Computed values

crystal & theory & remark & adatom migration barrier for hopping in the second most favorable direction [eV] \\
\hline
a single Y adatom on bare anatase TiO2(101) & rev-vdW-DF2 & the same calculation in r2SCAN+rVV10 missed its lab check on barriers; the adatom is metastable, as it's lower once it enters or rearranges the surface; it may sink or react before it hops; the saddle lies beneath the surface & 2.955 \\
single Co adatom on Cu(100) with 0.25 ML W substituted into the top layer & RPBE & not checked against measurements; the adatom is metastable, as it's lower once it enters or rearranges the surface; the adatom is partly embedded, or the surface buckles under it; probably depends on the cell's size; the added element's arrangement is assumed & 0.601 \\
Ge monomer on bare GaN(10-10) & r2SCAN+rVV10 & this method missed its lab check on barriers; a lower site may have been missed; the adatom is metastable, as it's lower once it enters or rearranges the surface; relaxed in another spin state, of nearly the same energy; the program warned about an electronic state; assumes that the spin changes freely along the path & 1.622 \\
adsorbed H monomer on clean ZrO$_{2}$(-111) (monoclinic phase) & DFT (PBEsol) & the same calculation in r2SCAN+rVV10 missed its lab check on barriers; it may desorb before it hops; the saddle lies beneath the surface & 1.785 \\